DFT results

When SrCaSi (Pnma) is calculated with PBEsol, the calculated E_g (direct) is 0.349 eV.
We ran PBE on Zr_Sr in Ga2SrH2 (P-3m1, trigonal) (1 in 8) and found that its density of states within about 0.4 eV of the Fermi energy is 0.155 states/eV per atom.